{"compound": "ZnMgS2", "space_group": "#141", "method": "DFT (LDA)", "V/N [A^3/atom]": 16.4}
{"compound": "half-Heusler SnPtZr", "method": "DFT (LDA)", "V/N [A^3/atom]": 20.7}